We ran HSE06 on S_Cl in Sb4O5Cl2 (P21/c, #14) (1 in 8) and found that its lattice parameter along the a axis is 6.320 Å, its lattice parameter b is 5.163 Å, its c lattice constant is 13.70 Å, its avg. dopant–NN distance is 2.615 Å and its lattice volume change on a per-atom basis is -2.113 %.
We ran HSE06 on the (10-11) surface plane of Ni4Zn (R-3m, #166) (8.6 Å film) (remark: doubtful: it includes the strain energy of another functional's geometry) and found that its surface energy σ is 1.36 J/m2.
When the (010) surface plane of Rb2CuVS4 (Fddd, #70) (16.6 Å film) is calculated with r2SCAN+D3(BJ)-ATM, the CBM depth below vacuum is 3.71 eV.
We ran vdW-DF-C09 on Hf_Ca in CaLaIr (Pnma, #62) (1 in 8) (remark: doubtful: it includes the strain energy of another functional's geometry) and found that its ΔE_sub is 0.70 eV.
When the (11-20) surface of MgSc2MnO6 (R-3) (10.5 Å film) is calculated with r2SCAN, the surface energy σ is 1.44 J/m2.
We ran PBEsol on MgZnGeO4 (Imma) and found that its mean clamped-ion dielectric constant is 3.987 and its mean long-wavelength refractive index is 1.997.
We ran r2SCAN on Pb_Sc (site 1 of 2) in scandium(III) selenide (C2/c, #15) (1 in 12) and found that its lattice parameter along the a axis is 6.877 Å, its lattice parameter b is 11.50 Å, its c lattice constant is 6.694 Å, its average distance from the impurity site to the 6 nearest atoms is 2.891 Å and its lattice volume change on a per-atom basis is 2.850 %.
We ran r2SCAN on Ru4IrPtNi2Al8 (Fmm2, #42) and found that its computed bandgap energy is 0.00 eV.